- AlSF (P4_2/mmc): DFT-HSE06 B (HSE06) 124 GPa, G_HSE06 78 GPa, HSE06 Young's modulus 194 GPa
- (0001) Ru2Pt surface (R-3m): DFT-r2SCAN r2SCAN E_ads(H2O, molecular) -0.24 eV
- CoFe2O4 (P4122): r²SCAN+U magnetic moment per atom 0.43 μB/atom; vs observed: CoFe2O4 (inverse spinel, Fd-3m): saturation moment per atom 0.529 μB (extrapolated to 0 K)
- (110) ordered TiGe0.5Si0.5 surface (Pmn2_1): DFT-r2SCAN specific surface energy 1.65 J/m2
- KZnP (P63/mmc): DFT-r2SCAN ρ 3.10 g/cm^3, energy above the convex hull of competing phases -106 meV/atom, cohesive energy (E_coh) 2.50 eV/atom
- H6SiC2P2O6 (R-3): r²SCAN+rVV10 ρ 2.01 g/cm^3, energy above the convex hull of competing phases -6 meV/atom, cohesive energy (E_coh) 4.87 eV/atom
- (0001) Zr4Ti3Ge2C6 surface (P6_3/mmc): DFT-r2SCAN specific surface energy 1.28 J/m2
- CsOH (Cmc21), (010) surface: DFT-r2SCAN valence band maximum below the vacuum level 3.89 eV
- GaSnF7 (P2_1): G0W0 from r²SCAN calculated electronic energy gap E_g in the G0W0 approximation 7.55 eV
- (10-2) MgAlF5 surface (C2/c): DFT-r2SCAN CO adsorption energy E_ads from the exchange-correlation functional used in this trial -0.46 eV
- MgZn8As2Se6 (Imm2): r²SCAN+rVV10 formation energy per atom -0.67 eV/atom
- CuS (R-3m), (0001) surface: the study of adsorption in HSE06+D4 (starting from r²SCAN's structures) HSE06+D4 adsorption energy of hydrogen 0.06 eV
- In2V3Cl8 (P63/mmc): r²SCAN+rVV10 average volume per atom 25.6 Å³/atom
- (010) Ta3Be2Si surface (Cmcm): DFT-r2SCAN work function 3.56 eV
- TlInSb2 (I-42d): r²SCAN+rVV10 ρ 6.55 g/cm^3, energy above the convex hull of competing phases 79 meV/atom, cohesive energy (E_coh) 2.68 eV/atom, N(E_F) 0.01 per eV per atom
- Bi2O2Se (I4/mmm): DFT-r2SCAN calculated E_gap 0.84 eV